Simulation summary

[HISS] ScHfRhCo(1 1 0) slab (F4̄3m, no. 216), t_film = 11.2 Å: computed energy gap = 0.00 eV
[r2SCAN] Ba₂Ag₄InSn₃ (P4̄m2, no. 115), neutral tin monovacancy (5-fold site), 30-atom simulation cell: DOS within ~0.4 eV of EF = 0.497 states/eV per atom
[MACE-MPA-0 (machine-learned potential)] Sc₃SiC (Pm3̄m, no. 221), germanium incorporated on the silicon sublattice, sublattice concentration 1/8: substitution energy E_sub = -0.37 eV
[HSE06] VOF₂ (Pnn2, no. 34), nitrogen incorporated on the oxygen sublattice, sublattice concentration 1/8 (remark: doubtful): computed widest gap in the density of states around EF = 3.290 eV
[r2SCAN+rVV10] Hf3Te2 (I4/mmm): DOS within ~0.4 eV of EF = 0.500 states/eV per atom
[HSE06] BaSi₂ (P6/mmm, no. 191), iron incorporated on the silicon sublattice, sublattice concentration 1/24 (remark: doubtful): substitution energy E_sub = -0.43 eV
[optPBE-vdW] YV₂Al₄ (I4/mmm, no. 139), neutral yttrium monovacancy, 28-atom simulation cell, with respect to the elemental phases (remark: doubtful: it includes the strain energy of another functional's geometry): defect formation enthalpy ΔHf = 2.17 eV
[HSE06] AuSiAs (P1, no. 1), tin incorporated on the silicon sublattice (site 2 of 2), sublattice concentration 1/12: computed widest gap in the density of states around EF = 0.740 eV, computed E_gap (HOMO-LUMO) = 0.740 eV